DFT results

Task: estimate the r²SCAN result for Zn3BeSe4 in I-42m.
Answer: electron mass in the lightest direction 0.17 mₑ, electron mass in the heaviest direction 0.18 mₑ, electrons' distance to the next band at their edge 0.80 eV, electrons' least distance to the next band, among the states near their edge 0.73 eV, distance from the electrons' edge to the other spin's 0.00 eV and hole mass in the lightest direction 0.64 mₑ

Task: estimate the a calculation of effective masses (r2SCAN on HSE06's structure, without spin-orbit coupling) result for orthorhombic TiCaO₃.
Answer: electron mass in the lightest direction 0.71 mₑ, electron mass in the heaviest direction 1.05 mₑ, density-of-states mass of the electrons 1.78 mₑ, electrons' distance to the next band at their edge 0.01 eV, electrons' least distance to the next band, among the states near their edge 0.00 eV and distance from the electrons' edge to the other spin's 0.00 eV

Task: estimate the r2SCAN+U result for Nb₈InCo₇Sr₁₆O₄₈ in Fm-3m.
Answer: electron mass in the lightest direction 0.65 mₑ, electron mass in the heaviest direction 0.65 mₑ, electrons' distance to the next band at their edge 0.00 eV, electrons' least distance to the next band, among the states near their edge 0.00 eV, distance from the electrons' edge to the other spin's 0.00 eV and hole mass in the lightest direction 6.52 mₑ

Task: estimate the r2SCAN+rVV10 result for MgCu₂SiTe₄ in I-42m.
Answer: electron mass in the lightest direction 0.34 mₑ, electron mass in the heaviest direction 0.57 mₑ, electrons' distance to the next band at their edge 1.29 eV, electrons' least distance to the next band, among the states near their edge 0.41 eV, distance from the electrons' edge to the other spin's 0.00 eV and hole mass in the lightest direction 0.49 mₑ

Task: estimate the r²SCAN result for ZnCdCu₄Si₂S₈ in P-42m.
Answer: electron mass in the lightest direction 0.23 mₑ, electron mass in the heaviest direction 0.30 mₑ, electrons' distance to the next band at their edge 0.74 eV, electrons' least distance to the next band, among the states near their edge 0.66 eV, distance from the electrons' edge to the other spin's 0.00 eV and hole mass in the lightest direction 1.08 mₑ